Computed values

Q: What does r2SCAN+rVV10 give for tungsten(VI) oxytetrabromide in I4/m?
A: The calculated smallest direct gap including spin–orbit coupling (SOC) is 0.95 eV.

Task: estimate the r2SCAN meta-GGA result for Bi3In4S10 in P-1.
Answer: calculated smallest direct gap including spin–orbit coupling (SOC) 1.29 eV

Task: estimate the r2SCAN meta-GGA result for Pb(HF2)2 in Fddd.
Answer: calculated smallest direct gap including spin–orbit coupling (SOC) 5.29 eV

Task: estimate the r2SCAN+rVV10 result for Ca4RaTe5 in C2/m.
Answer: calculated smallest direct gap including spin–orbit coupling (SOC) 2.18 eV

Task: estimate the r2SCAN+rVV10 result for BS2SeTl3 in P21/m.
Answer: calculated smallest direct gap including spin–orbit coupling (SOC) 1.16 eV

Task: estimate the r2SCAN meta-GGA result for LaAuN in I4/mmm.
Answer: calculated smallest direct gap including spin–orbit coupling (SOC) 0.63 eV

Task: estimate the r2SCAN+rVV10 result for TlCaAsI6 in P312.
Answer: calculated smallest direct gap including spin–orbit coupling (SOC) 2.01 eV

Task: estimate the r2SCAN meta-GGA result for LiCaSb in Pnma.
Answer: calculated smallest direct gap including spin–orbit coupling (SOC) 0.87 eV

Task: estimate the r2SCAN+rVV10 result for CaS4SnSr2 in P2/m.
Answer: calculated smallest direct gap including spin–orbit coupling (SOC) 2.24 eV

Q: What does r2SCAN+rVV10 give for CuScTe5Y2 in Cmc21?
A: The calculated smallest direct gap including spin–orbit coupling (SOC) is 0.15 eV.

Task: estimate the r2SCAN+rVV10 result for Ba5Ga4S7Te4 in Imm2.
Answer: calculated smallest direct gap including spin–orbit coupling (SOC) 1.38 eV

Task: estimate the r2SCAN+rVV10 result for BiK2S4Sb in P2/m.
Answer: calculated smallest direct gap including spin–orbit coupling (SOC) 1.40 eV

Q: What does r2SCAN meta-GGA give for BiClO3Se in P212121?
A: The calculated smallest direct gap including spin–orbit coupling (SOC) is 3.39 eV.

Task: estimate the r2SCAN meta-GGA result for BaCaN3Ta in Cmcm.
Answer: calculated smallest direct gap including spin–orbit coupling (SOC) 2.36 eV

Q: What does r2SCAN+rVV10 give for Ac2O10Ti3Tl2 in I4/mmm?
A: The calculated smallest direct gap including spin–orbit coupling (SOC) is 2.39 eV.

Task: estimate the r2SCAN+rVV10 result for Br2CaIK in Cmcm.
Answer: calculated smallest direct gap including spin–orbit coupling (SOC) 4.11 eV

Task: estimate the r2SCAN meta-GGA result for As2K2O6Sn in P-3m1.
Answer: calculated smallest direct gap including spin–orbit coupling (SOC) 3.84 eV

Q: What does r2SCAN+rVV10 give for Ca2PaScBi4 in P2/m?
A: The calculated smallest direct gap including spin–orbit coupling (SOC) is 0.10 eV.

Q: What does r2SCAN+rVV10 give for Br6Cs2Li2Pb in C2/m?
A: The calculated smallest direct gap including spin–orbit coupling (SOC) is 3.62 eV.

Task: estimate the r2SCAN meta-GGA result for BiMg2O2(PO4) in Pnma.
Answer: calculated smallest direct gap including spin–orbit coupling (SOC) 3.88 eV

Q: What does r2SCAN+rVV10 give for Rb2SrPbBr6 in P21/c?
A: The calculated smallest direct gap including spin–orbit coupling (SOC) is 3.52 eV.

Task: estimate the r2SCAN meta-GGA result for ordered KHg0.5Cd0.5F3 in P21/c.
Answer: calculated smallest direct gap including spin–orbit coupling (SOC) 2.53 eV

Q: What does r2SCAN+rVV10 give for Br3CdClTl2 in Immm?
A: The calculated smallest direct gap including spin–orbit coupling (SOC) is 2.87 eV.

Q: What does r2SCAN+rVV10 give for KBa2AcS4 in P2/m?
A: The calculated smallest direct gap including spin–orbit coupling (SOC) is 1.91 eV.